First-principles data

3C-silicon carbide [F4̄3m, cubic], B substitutional on C neighboring a H interstitial defect, ground-state configuration in each charge state by HSE06 (remark: a charge isn't stable at this strain; not checked against measurements) -> thermodynamic transition level +1/0 above the valence band edge for -2% biaxial strain on (001), in the most stable defect orientation -0.006 eV, thermodynamic transition level +1/0 above the valence band edge for +2% biaxial strain on (001), in the most stable defect orientation -0.192 eV, CTL (+1/0) from the valence band edge at -1% strain, [110] uniaxial loading, most favourable orientation -0.012 eV, CTL (+1/0) from the valence band edge at +1% strain, [110] uniaxial loading, most favourable orientation -0.006 eV
diamond cubic Si [Fd-3m], Al on Si's site next to Al on Si's site, in its lowest form at each charge by HSE06 (remark: the pair may not be bound; a charge isn't stable at this strain) -> thermodynamic transition level -1/-2 above the valence band edge for -2% biaxial strain on (001), in the most stable defect orientation 0.966 eV, thermodynamic transition level -1/-2 above the valence band edge for +2% biaxial strain on (001), in the most stable defect orientation 0.896 eV
zinc-blende SiGe, missing Si atom neighboring a H interstitial defect, chemically ordered alloy, most stable configuration at every charge state by HSE06 (remark: it may have changed its form; a charge isn't stable at this strain; not checked against measurements) -> thermodynamic transition level +1/0 above the valence band edge for -2% biaxial strain on (001), in the most stable defect orientation -0.030 eV
bixbyite In2O3 [Ia-3], F on O's site next to N on O's site, in its lowest form at each charge by HSE06 (remark: the pair may not be bound; the supercell may bias an open shell's anisotropy; its two charges lie on unlike sites or axes; a charge isn't stable at this strain; not checked against measurements) -> thermodynamic transition level +2/+1 above the valence band edge for -2% biaxial strain on (001), in the most stable defect orientation 1.469 eV, thermodynamic transition level +2/+1 above the valence band edge for +2% biaxial strain on (001), in the most stable defect orientation 1.387 eV, CTL (+2/+1) from the valence band edge at -1% strain, [110] uniaxial loading, most favourable orientation 1.360 eV